| compound | case | theory | remark | molecular adsorption energy (negative if bound) [eV] |
|---|---|---|---|---|
| Cl-covered α-cristobalite SiO₂(101) (Cl coverage 4.9 nm⁻²) | bis(ethylbenzene)molybdenum adsorbed, 1.63 nm² periodic slab model | ωB97M-V//r²SCAN+rVV10 | not checked against measurements | -0.76 |